First-principles data

formula; space group; case; measured; method; remark; result
RbBa2TaO5; Immm; -; -; HSE06+BSE; -; "binding energy Eb of the lowest-energy direct exciton 0.812 eV; lowest dipole-allowed exciton energy 4.339 eV; BSE refractive index at 589 nm 2.111"
lithium yttrium sulfide (LiYS2); R3m; -; -; HSE06+BSE; -; "binding energy Eb of the lowest-energy direct exciton 0.420 eV; lowest dipole-allowed exciton energy 3.264 eV; BSE refractive index at 589 nm 2.644"
LaAuSO2; P21; -2.4% biaxial strain in the (001) plane; -; G0W0+BSE; doubtful; binding energy Eb of the lowest-energy direct exciton 0.816 eV
ordered BCl1.5I1.5; P-6; at a pressure of 1.5 GPa; -; HSE06+BSE; -; binding energy Eb of the lowest-energy direct exciton 1.607 eV
strontium calcium fluoride (SrCa2F6); P-31m; biaxial ε∥ = +0.8%, (0001) plane; -; HSE06+BSE; -; "binding energy Eb of the lowest-energy direct exciton 1.588 eV; lowest dipole-allowed exciton energy 7.151 eV; BSE refractive index at 589 nm 1.489"
beta-KrF2; P42/mnm; at a pressure of 1 GPa; -; HSE06+BSE; -; binding energy Eb of the lowest-energy direct exciton 4.108 eV
InSbO3; R3m; at a pressure of 6 GPa; -; HSE06+BSE; -; "binding energy Eb of the lowest-energy direct exciton 0.423 eV; lowest dipole-allowed exciton energy 4.508 eV; BSE refractive index at 589 nm 2.266"
yttrium vanadium oxide (YVO4); I41/amd; -; refractive index = 1.98 (zircon type, at 589 nm, synthetic); HSE06+BSE; -; "binding energy Eb of the lowest-energy direct exciton 1.082 eV; lowest dipole-allowed exciton energy 3.894 eV; BSE refractive index at 589 nm 2.122"
hexagonal LiIO3; -; at a pressure of 10 GPa; LiIO3 (P63) at ambient pressure: refractive index = 1.86 (single crystal); HSE06+BSE; -; "binding energy Eb of the lowest-energy direct exciton 0.532 eV; lowest dipole-allowed exciton energy 4.210 eV; BSE refractive index at 589 nm 2.308"
RbCsHOF; Cm; -; -; HSE06+BSE; -; "binding energy Eb of the lowest-energy direct exciton 1.410 eV; lowest dipole-allowed exciton energy 3.704 eV; BSE refractive index at 589 nm 1.638"
wolframite-type TaGaO4; -; biaxial ε∥ = +1.2%, (001) plane; -; G0W0+BSE; doubtful: the k-points may have missed a band edge, or a crossing of bands; binding energy Eb of the lowest-energy direct exciton 0.568 eV
RbHCl2; I4/mcm; -; -; HSE06+BSE; -; "binding energy Eb of the lowest-energy direct exciton 0.993 eV; lowest dipole-allowed exciton energy 5.752 eV; BSE refractive index at 589 nm 1.757"
HfTi2O6; Cm; -; -; HSE06+BSE; -; "binding energy Eb of the lowest-energy direct exciton 0.661 eV; BSE refractive index at 589 nm 2.386"
r-BN; R3m; at a pressure of 3 GPa; "BN (hexagonal, P63/mmc) at ambient pressure: exciton binding energy = 130 meV, or 0.13 eV; BN (zincblende, F-43m) at ambient pressure: refractive index = 2.117 (visible range)"; HSE06+BSE; -; "binding energy Eb of the lowest-energy direct exciton 0.756 eV; lowest dipole-allowed exciton energy 5.294 eV; BSE refractive index at 589 nm 2.235"
francium rubidium tantalum oxide (FrRb2TaO4); I-42m; biaxial ε∥ = -1%, (001) plane; -; HSE06+BSE; -; "binding energy Eb of the lowest-energy direct exciton 0.738 eV; BSE refractive index at 589 nm 1.786"
AlB3N4; Cm; +1.6% uniaxial strain along [100]; -; HSE06+BSE; -; "binding energy Eb of the lowest-energy direct exciton 0.393 eV; lowest dipole-allowed exciton energy 4.019 eV; BSE refractive index at 589 nm 2.268"
HfAs2O6F2; P-3m1; with the lattice vectors of HfP2O6F2; -; HSE06+BSE; -; "binding energy Eb of the lowest-energy direct exciton 1.340 eV; lowest dipole-allowed exciton energy 5.322 eV; BSE refractive index at 589 nm 1.751"
cesium potassium selenide (CsKSe); R-3m; -; -; HSE06+BSE; -; binding energy Eb of the lowest-energy direct exciton 0.600 eV
strontium carbide (SrC2); C2/m; with the lattice vectors of CaC2; -; G0W0+BSE; -; "binding energy Eb of the lowest-energy direct exciton 0.581 eV; BSE refractive index at 589 nm 2.053"
SnTiF6; Fm-3m; on the lattice of SnHfF6; -; HSE06+BSE; -; "binding energy Eb of the lowest-energy direct exciton 1.875 eV; BSE refractive index at 589 nm 1.773"
PTaO4; Cm; -; -; HSE06+BSE; -; "binding energy Eb of the lowest-energy direct exciton 0.529 eV; lowest dipole-allowed exciton energy 2.929 eV; BSE refractive index at 589 nm 2.369"
gallium niobium oxide (GaNbO4); I-4; -; -; G0W0+BSE; -; "binding energy Eb of the lowest-energy direct exciton 2.539 eV; lowest dipole-allowed exciton energy 5.259 eV; BSE refractive index at 589 nm 1.635"
KNa2PO3S; Cm; -1% biaxial strain in the (001) plane; -; HSE06+BSE; -; "binding energy Eb of the lowest-energy direct exciton 1.125 eV; lowest dipole-allowed exciton energy 4.696 eV; BSE refractive index at 589 nm 1.810"
rutile HfO2; -; -; HfO2 (phase not stated): refractive index = 1.95 (infrared); HSE06+BSE; -; "binding energy Eb of the lowest-energy direct exciton 0.422 eV; BSE refractive index at 589 nm 2.155"